We ran r2SCAN+rVV10 on C12H14O6 (space group C222_1, No. 20) and found that its effective mass of electrons along the crystallographic c axis is 7.9 m₀, its effective mass of electrons along the crystallographic a axis is 10 m₀ and its me*[010] is 40 m₀.

When MgBaAsF (space group P4/nmm, No. 129) is calculated with GW (G0W0@r2SCAN), the calculated band gap is 2.87 eV.

We ran r2SCAN+U on NiMg7O8 (space group P4/mmm, No. 123) and found that its valence-band hole effective mass within the ab plane is 2.3 m₀ and its hole effective mass along [001] is 3.5 m₀.

When Ba2ScAlTe5 (space group Cmc21) is calculated with HSE06 hybrid DFT, the calculated minimum direct band gap is 1.82 eV, the bandgap calculated with spin–orbit coupling (SOC) is 1.38 eV and the calculated minimum direct band gap with spin-orbit coupling is 1.54 eV.